Crystal; Space group; Theory; Result
Co4Ga3Ge; P4/mmm; r2SCAN; "average Bader charge of Co -0.27 e; average Bader charge of Ga 0.33 e; average Bader charge of Ge 0.11 e"
LiNbAs2O7; P1; r2SCAN; "average Bader charge of Li 0.92 e; average Bader charge of Nb 2.85 e; average Bader charge of As 2.37 e; average Bader charge of O -1.22 e"
Pd2Pt9Ag; P4/mmm; r2SCAN; "average Bader charge of Pd 0.19 e; average Bader charge of Pt -0.08 e; average Bader charge of Ag 0.34 e"
Ti5ZnSn3; P6_3/mcm; r2SCAN; "average Bader charge of Ti 1.09 e; average Bader charge of Zn -0.93 e; average Bader charge of Sn -1.50 e"
GdNi4B; P6/mmm; r2SCAN; "average Bader charge of Gd 1.53 e; average Bader charge of Ni -0.30 e; average Bader charge of B -0.33 e"
Mg5Ga3; I4/mcm; r2SCAN; "average Bader charge of Mg 1.44 e; average Bader charge of Ga -2.40 e"
Cs3TlHg2Br8; P-3m1; r2SCAN+rVV10; "average Bader charge of Cs 0.88 e; average Bader charge of Tl 0.66 e; average Bader charge of Hg 0.68 e; average Bader charge of Br -0.58 e"
Ra2SrN2; P-3m1; r2SCAN+rVV10; "average Bader charge of Ra 1.06 e; average Bader charge of Sr 1.47 e; average Bader charge of N -1.80 e"
RbLiPbI4; P2_1/m; r2SCAN+rVV10; "average Bader charge of Rb 0.84 e; average Bader charge of Li 0.88 e; average Bader charge of Pb 1.06 e; average Bader charge of I -0.70 e"
BaAg2Sn2; C2/m; r2SCAN; "average Bader charge of Ba 1.29 e; average Bader charge of Ag -0.39 e; average Bader charge of Sn -0.26 e"
NiAl2S4; Imma; r2SCAN; "average Bader charge of Ni 0.87 e; average Bader charge of Al 2.37 e; average Bader charge of S -1.40 e"
La8Sn3Bi3; C2; r2SCAN+rVV10; "average Bader charge of La 1.31 e; average Bader charge of Sn -1.86 e; average Bader charge of Bi -1.65 e"
Mg3Ir4Sn; Pmmm; r2SCAN; "average Bader charge of Mg 1.63 e; average Bader charge of Ir -1.46 e; average Bader charge of Sn 0.97 e"
NaAg5Br8; I-4; r2SCAN+rVV10; "average Bader charge of Na 0.87 e; average Bader charge of Ag 0.59 e; average Bader charge of Br -0.48 e"
CaMgAu; P-62m; r2SCAN; "average Bader charge of Ca 1.37 e; average Bader charge of Mg 1.31 e; average Bader charge of Au -2.68 e"
LaAuGa; P-6m2; r2SCAN; "average Bader charge of La 1.57 e; average Bader charge of Au -1.27 e; average Bader charge of Ga -0.30 e"
NiAsSe; P213; r2SCAN; "average Bader charge of Ni 0.28 e; average Bader charge of As 0.12 e; average Bader charge of Se -0.40 e"
Ca3RhAl3Si2; P-62m; r2SCAN; "average Bader charge of Ca 1.32 e; average Bader charge of Rh -2.80 e; average Bader charge of Al 1.04 e; average Bader charge of Si -2.15 e"
PtGa5; I4/mcm; r2SCAN; "average Bader charge of Pt -1.37 e; average Bader charge of Ga 0.27 e"
Pd8AuSi2; Immm; r2SCAN; "average Bader charge of Pd -0.17 e; average Bader charge of Au -0.21 e; average Bader charge of Si 0.80 e"
Sc3CuZn2; Cmmm; r2SCAN; "average Bader charge of Sc 1.47 e; average Bader charge of Cu -1.61 e; average Bader charge of Zn -1.40 e"
Ba4HfTi3O12; I4mm; r2SCAN; "average Bader charge of Ba 1.58 e; average Bader charge of Hf 2.65 e; average Bader charge of Ti 2.31 e; average Bader charge of O -1.32 e"
MgInBi2; P4/mmm; r2SCAN+rVV10; "average Bader charge of Mg 1.51 e; average Bader charge of In 0.21 e; average Bader charge of Bi -0.86 e"
rock-salt HoSb; -; r2SCAN+rVV10; "average Bader charge of Ho 1.65 e; average Bader charge of Sb -1.65 e"